DFT results

## Tl2MgF4 (space group I4/mmm)
PET-MAD-S 1.6 (machine-learned potential) results
remark: without LO-TO splitting
ω_max(Γ): 452 cm-1